We ran PBEsol on the monoclinic In4Bi(0 1 0) surface (C2/m, #12) (7.0 Å thin film) and found that its surface energy is 0.43 J/m2.